rock-salt KCl in Fm-3m, S substituting for Cl, 1 in 16 by HSE06 hybrid DFT -> calculated largest energy gap near the Fermi level 3.163 eV, calculated electronic gap between occupied and empty levels 1.921 eV, total magnetic moment per cell 1 μ_B, largest atomic spin magnetic moment 0.790 μ_B; vs experiment: undoped KCl (rock-salt, Fm-3m): band gap 8.5 eV (approximate)
Na2ThF6 in P-62m, neutral Na vacancy, 27-atom cell by r2SCAN meta-GGA -> calculated largest energy gap near the Fermi level 7.321 eV, calculated electronic gap between occupied and empty levels 0.000 eV
cubic LiCaIrH6 in F-43m by DFT (PBE) -> calculated largest energy gap near the Fermi level 3.400 eV, calculated electronic gap between occupied and empty levels 3.400 eV
Mg2SSe in P-4m2, Te substituting for Se, 1 in 8 by DFT (PBEsol) -> calculated largest energy gap near the Fermi level 2.258 eV, calculated electronic gap between occupied and empty levels 2.258 eV